zinc hexafluorostannate in No. 148, Zn$_{\mathrm{i}}$ by HSE06 (remark: further charges may be stable) → ε(2+/0) − E$_{v}$ 4.83 eV, E$_{c}$ − ε(2+/0) 1.53 eV